| Formula | Symmetry | Method | Result |
|---|---|---|---|
| trigonal Ag₂InScO₄ | P3̄m1 | PBEsol | lowest ω_opt(Γ) (< 0 if imaginary) 32.99 cm^-1; mean electronic dielectric constant ε∞ 5.879 |
| tetragonal CuZr₂ | I4/mmm | LDA | lowest ω_opt(Γ) (< 0 if imaginary) 136.6 cm^-1 |